OsGe2 (C2/m): calculated and measured properties

### Density
| source | value | notes |
|---|---|---|
| r²SCAN+rVV10 | 11.93 g/cm³ | calculated |
| DFT (LDA) | 12.2 g/cm³ | calculated |
| DFT-r2SCAN | 11.83 g/cm³ | calculated |
| expt. | 11.1 g/cm³ | monoclinic, pycnometric |
| expt. | 11.9 g/cm³ | monoclinic, X-ray density |